First-principles data

We ran DFT-PBEsol on Ga2Al2TeSe5 (space group P1) and found that its average ε∞ is 7.490 and its zero-frequency electronic refractive index (directional average) is 2.737.
We ran DFT-PBEsol on MgLa₂HfO₆ (space group C2/m) and found that its bulk modulus B is 144 GPa.
We ran DFT-PBEsol on TaNb₂Mo₃ (space group Cmmm) and found that its density of states within about 0.2 eV of the Fermi energy is 0.583 states/eV per atom, its shear modulus (VRH average) is 88.04 GPa, its modulus of elasticity (Hill average) is 235.1 GPa, its Poisson's ratio (Voigt–Reuss–Hill average) is 0.335, its longitudinal acoustic velocity (polycrystalline average) is 5.651 km s⁻¹ and its polycrystalline transverse sound velocity is 2.815 km s⁻¹.
When Y₄Hf₃ZrBi₄ (space group C2/m) is calculated with HISS, the computed E_gap is 0.00 eV.
When tetragonal Fe2B (space group I4/mcm) (at 4 GPa) is calculated with DFT-HSE06, the magnetization M is 1.69 μB per atom. Experimentally, Fe2B (CuAl2 type, I4/mcm) at ambient pressure has a saturation moment per atom of 1.27 μB.
We ran r2SCAN+D4 on K₄SiCN₄ (space group C2/m) and found that its average ε∞ is 2.872 and its zero-frequency electronic refractive index (directional average) is 1.695.
We ran DFT-r2SCAN on InGaAl₂O₆ (space group R3m) and found that its lattice constant a is 3.156 Å, its unit-cell edge length c is 35.80 Å, its ρ is 5.395 g/cm^3 and its nearest-neighbor distance averaged over all atoms is 1.929 Å.
When HfIrRhNi (space group Pmmm) is calculated with DFT-r2SCAN, the λ is 0.314 and the conduction-electron mean free path at 300 K is 7.252 nm.
We ran r2SCAN+D3(BJ) on Ga₂AlTe₃ (space group C2/m) (uniaxially strained by -2.4% along [010]) and found that its longest Al bond length in the first coordination shell is 2.644 Å and its average transverse strain is 0.647 %.
We ran OFR2 on NbRu₃RhAl₃ (space group Amm2) and found that its ΔHf is -0.75 eV per atom.
When Ba₆GeO₈ (space group Fm3̄m) is calculated with rigid-ion Morse (force field), the lowest q = 0 optical phonon frequency ν_opt (minus sign if imaginary) is 56.48 cm^-1.
When BaMgS₂O₈ (space group P3̄m1) is calculated with DFT-PBEsol, the lowest q = 0 optical phonon frequency ν_opt (minus sign if imaginary) is -66.72 cm^-1, the average ε∞ is 2.570, the zero-frequency electronic refractive index (directional average) is 1.603 and the signed birefringence (nε − nω) is -0.029.